With r2SCAN, we obtain for TaRu3 in Pm-3m a net moment of 0.0 μB per atom.

With r2SCAN+rVV10, we obtain for orthorhombic PdAg<sub>2</sub>Cl<sub>4</sub> in Cmce, No. 64 a net moment of 0.0 μB per atom.

With r2SCAN+U, we obtain for orthorhombic Ce<sub>2</sub>Ba<sub>2</sub>O<sub>5</sub> in Pbam, No. 55 (remark: the magnetic order is undecided) a net moment of 0.0 μB per atom.

With r2SCAN, we obtain for cubic Er<sub>6</sub>Ca<sub>2</sub>P<sub>7</sub> in Fm-3m, No. 225 (remark: 4f moments left out) a net moment of 0.1 μB per atom.

Calculations on tetragonal Pb<sub>2</sub>BaF<sub>6</sub> in I4/mmm, No. 139 with HSEsol yield a net moment of 0.0 μB per atom.

With r2SCAN+rVV10, we obtain for CdTe in P42/mnm a net moment of 0.0 μB per atom.

With r2SCAN+U, we obtain for hexagonal Fe<sub>5</sub>LiO<sub>8</sub> in P6<sub>3</sub>mc, No. 186 a net moment of 0.4 μB per atom. Measurements on Li0.5Fe2.5O4 (alloy, P4332) find a saturation moment per atom of 0.371 μB.

Calculations on tetragonal U<sub>2</sub>BN<sub>2</sub> in I4/mmm, No. 139 with r2SCAN yield a net moment of 0.0 μB per atom.

With r2SCAN, we obtain for monoclinic PtZnLu<sub>2</sub>O<sub>6</sub> in P2<sub>1</sub>/c, No. 14 a net moment of 0.0 μB per atom.

With r2SCAN, we obtain for trigonal Tl<sub>2</sub>S in P-3m1, No. 164 a net moment of 0.0 μB per atom.

Calculations on monoclinic TiCr<sub>2</sub>Li<sub>3</sub>O<sub>6</sub> in C2/m, No. 12 with r2SCAN+U yield a net moment of 0.0 μB per atom.

With r2SCAN+U, we obtain for tetragonal NiCuF<sub>4</sub> in I4<sub>1</sub>md, No. 109 a net moment of 0.0 μB per atom.

Calculations on monoclinic Sr<sub>2</sub>GaO<sub>5</sub>B in C2, No. 5 with r2SCAN+U yield a net moment of 0.0 μB per atom.

With r2SCAN, we obtain for trigonal Hf<sub>6</sub>C in P-31m, No. 162 a net moment of 0.0 μB per atom.

Calculations on MnCo2H3 in Immm with r2SCAN yield a net moment of 0.0 μB per atom.

Calculations on triclinic CrK<sub>2</sub>Cl<sub>4</sub> in P-1, No. 2 with r2SCAN+rVV10 yield a net moment of 0.0 μB per atom.

Calculations on cubic YLiCs<sub>2</sub>F<sub>6</sub> in Fm-3m, No. 225 with r2SCAN0 yield a net moment of 0.0 μB per atom.

Calculations on trigonal BaSi<sub>2</sub>B<sub>2</sub>O<sub>8</sub> in P-3, No. 147 with r2SCAN yield a net moment of 0.0 μB per atom.

With PBE, we obtain for monoclinic Sc<sub>2</sub>YLaO<sub>6</sub> in P2<sub>1</sub>/m, No. 11 a net moment of 0.0 μB per atom.

Calculations on monoclinic Au<sub>5</sub>Tl<sub>4</sub>Te<sub>4</sub> in C2/m, No. 12 with PBEsol yield a net moment of 0.0 μB per atom.

Calculations on TaNbC2 in I41/amd with r2SCAN yield a net moment of 0.0 μB per atom.

With r2SCAN+rVV10, we obtain for trigonal Cd<sub>2</sub>TeI<sub>2</sub> in P3m1, No. 156 a net moment of 0.0 μB per atom.

Calculations on HgAu2S2 in Ibam with r2SCAN+rVV10 yield a net moment of 0.0 μB per atom.

Calculations on tetragonal HgCuTlSe<sub>2</sub> in I-4m2, No. 119 with r2SCAN+rVV10 yield a net moment of 0.0 μB per atom.